DFT results

With SevenNet-0 (machine-learned potential), we obtain for OsIr₇ intermetallic in Fm3̄m a volume of 15 Å³ per atom.